Simulation summary

With r2SCAN+U, we obtain for tetragonal Na2LaCeF8 (I-4m2) a net magnetic moment μ of 0.08 μ_B/atom.

Calculations on cubic perovskite CsAuCl3 with r2SCAN+rVV10 yield a real relative permittivity (n² − k²) at 633 nm of -0.52 and a dielectric loss factor ε″ at 633 nm wavelength of 0.63.